Simulation summary

| compound | space group | case | functional | remark | result | lab value |
|---|---|---|---|---|---|---|
| C<sub>16</sub>H<sub>6</sub>S<sub>6</sub> | C2/c, #15 | - | rVV10 | without LO-TO splitting | top zone-centre optical mode 3158 1/cm | - |
| P2 S3 | Pnma, #62 | - | PET-OMAD-S+D3(BJ) (machine-learned potential) | - | E<sub>form</sub> -0.21 eV per atom | P2 S3 (phase not stated): formation enthalpy -80 kJ/mol |
| Au1 O2 Rh1 | R-3m, #166 | [1-100], [0001] shear strain component = +1.8% | DFT-r2SCAN | - | median optical excitation energy 3.486 eV; elastic strain energy 0.395 meV atom⁻¹; shearing stress 0.543 GPa | - |
| F6 In2 V1 | C2/m, #12 | ↑↓↑↓ spin stacking of (001) planes | BEEF-vdW | - | magnetic moment 0.00 Bohr magnetons per atom | - |